[LDA (VWN)] Mo2S3Se in Pmn21: theoretical Eg^dir = 1.250 eV